Calculations on niobium substituting for aluminum (NbAl) in tetragonal CuAl2 (#140) with r²SCAN yield an atomic magnetic moment of niobium of 0 μB, a trace of the relaxation volume tensor of 2.0 Å3, a nearest Nb–Al separation of 2.63 Å and a nearest Nb–Cu separation of 2.80 Å.